Calculated properties

[PBE0-D3(BJ)//ωB97X-D3(BJ)] dissociative ionization of gaseous Ni(C2H4)(CO) by electron impact to give Ni(C2H4) + CO⁺ + 2 e⁻ (remark: not checked against measurements): thermochemical threshold energy at 0 K = 16.06 eV
[PBE0-D3(BJ)//ωB97X-D3(BJ)] the gas-phase dissociative ionization e⁻ + CrOCl2 → CrOCl⁺ + Cl + 2 e⁻ (remark: not checked against measurements; a ground state's spin is unsure): thermochemical threshold energy at 0 K = 12.86 eV
[PBE0-D3(BJ)//ωB97X-D3(BJ)] gas-phase reaction MoOF4 + Si(NH2)(OSiH3)3 → Mo(OSi(OSiH3)3)(NH2)F4, second reactant: a molecular model of an amino group on oxide; surface modeled: silicon oxynitride (remark: not checked against measurements): activation enthalpy at 298 K (from separated reactants, singlet path) = 82.3 kJ/mol
[r2SCAN on r2SCAN+rVV10 geometries] a-SiO2 functionalized with OH at 4.1 groups/nm², Ti atom (bonded to 4 I, and to 2 O of the surface) of intact adsorbed TiI4, θ = 0.69 nm⁻² (remark: one small patch, and a learned potential made the glass; the surface is metastable, as it has a lower form): Bader charge of Ti (ground state) = 1.80 e, Bader charge of Ti (with the core hole, counting its charge) = 1.47 e, adsorbate's gain of Bader electrons with the core hole (which overstates the charge transfer) = 0.13
[RPBE//r2SCAN+rVV10] fluorinated α-Al2O3(0001) with 15.3 F/nm², reaction Al(C2H5)* + 2 F* → Al vacancy + AlF2(C2H5)(g) at a top Al atom (originally bonded to 3 O and 3 F), lateral cell area of 1.37 nm² (remark: not checked against measurements): desorption energy of the etch product = 0.74 eV
[r2SCAN+rVV10] one W atom on free-standing monolayer 1H-WS2 with a vacancy of one W and three of its S neighbours (cut from the upper face) (remark: not checked against measurements; the top is a crossing of two electronic states; assumes that the spin changes freely; leaving the opening costs more): barrier to pass through the sheet from where it lands (from above) = 0.01 eV, barrier to pass through the sheet from where it lands (from below) = 0.97 eV
[r²SCAN] Ru [P63/mmc], in tension along [0001], other stresses relaxed (remark: past the first instability in r2SCAN): true tensile stress (at 22.5% tensile strain) = 51.3 GPa
[r2SCAN+rVV10//rev-vdW-DF2] reaction Ti(CH3CH(CH3)OH)(CH3CH(CH3)O)3(NH)* → Ti(CH3CH(CH3)O)3(NH)* + CH3CH(CH3)OH* on N/Ti-terminated TiN(100) (remark: this method puts whole depositions too far uphill): reaction energy (each species adsorbed separately) = -0.13 eV
[GGA-PBEsol] zincblende InP [F-43m], diffusion of the Si_In-V_In complex, path: the lowest for long-range travel, charge -2 (remark: the same calculation in r2SCAN missed its lab check): migration volume (positive if pressure raises the barrier) = -3.1 Å³, slope of the migration barrier with tensile biaxial strain in the (001) plane (minimum over orientations) = -47 meV/%, slope of the migration barrier with tensile biaxial strain in the (001) plane (maximum over orientations) = 129 meV/%, slope of the migration barrier with tensile strain under uniaxial stress along [110] (minimum over orientations) = -23 meV/%, slope of the migration barrier with tensile strain under uniaxial stress along [110] (maximum over orientations) = 69 meV/%
[r2SCAN ΔSCF on HSE06 geometries] HfO2-on-SiO2 dielectric stack on the (001) surface of silicon, O atom (bonded to 2 Si at 1.64 to 1.67 Å with an angle of 141°; 3.4 Å from the defect's centre; 1.0 Å into the amorphous SiO2 from the Si/SiO2 interface at the channel's upper face) at a Si dangling bond (backed by three Si) (charge 0; spin moment 1 μB; 0.6 Å into the Si from the Si/SiO2 interface at the channel's upper face) in a stack (remark: atoms' shifts narrowly missed their lab check; one small model of the interface; the mean of any spin-split line): core-level O 1s binding-energy shift (relative to the same atom without the defect) = -0.02 eV
[r2SCAN ΔSCF] a-InGaZnO (In:Ga:Zn = 2:1:1), O atom (of a hydroxyl; neighbours Zn at 2.10 Å (which has 4 O), In at 2.21 Å (5 O), In at 2.28 Å (5 O); H at 1.007 Å; 1.01 Å from the defect) at interstitial H (charge +1; as a hydroxyl; nearest metals Ga at 2.5 Å, Zn at 2.6 Å, In at 2.7 Å, Zn at 2.8 Å and In at 3.0 Å) (remark: a learned potential made the glass; includes a lasting rearrangement of the glass; without the cell's charged background, about 0.2 eV higher per unit of positive charge): core-level O 1s binding-energy shift (relative to its element's mean in the defect-free film) = 1.12 eV
[HSE06 on r2SCAN geometries] InGaZnO4 (amorphous, quench rate = 270 K/ps), O atom (bonded to 1 In and 3 Zn; 2.98 Å from the defect) at an O vacancy holding one H (charge +1; as H on metal; the missing O was bonded to 1 In, 1 Ga and 2 Zn; nearest metals Ga at 1.9 Å, In at 2.2 Å, Zn at 2.3 Å, Zn at 2.5 Å and Zn at 3.6 Å) (remark: such values missed their lab check; a learned potential made the glass; includes a lasting rearrangement of the glass): quadrupole coupling C_Q of ¹⁷O = -0.82 MHz